DFT results

According to GW (G0W0@HSE06), Cu2CdGeTe4 (I-42m) (+1.6% uniaxial strain along [001]) has a calculated band gap of 0.57 eV.
At the DFT-HSE06 level, Eu2HfZrP4 (P2/m) (remark: not the ground state) shows a calculated band gap of 0.00 eV.
According to DFT-HSE06, hexagonal intermetallic SrPdZn (P6̄m2, hexagonal) has a calculated band gap of 0.00 eV.
At the HSE06+D3(BJ) level, Ag2HOCl (P4mm) shows a calculated band gap of 1.33 eV.
According to DFT-HSE06, orthorhombic AgBF₄ (Cmcm, orthorhombic) (in the unit cell of NaBF₄) has a calculated band gap of 5.36 eV.
At the revTPSS level, trigonal lithium lutetium silver phosphide LiLuAg₂P₂ (P3̄m1, trigonal) (remark: doubtful: the gap is so narrow that the bands may be crossed or inverted) shows a calculated band gap of 0.10 eV.
According to HISS+SOC, tetragonal ScYOSe₂ (P4/nmm, tetragonal) has a calculated band gap of 0.83 eV.
According to HSEsol, trigonal ZnPbSSe (P3m1, trigonal) has a calculated band gap of 1.91 eV.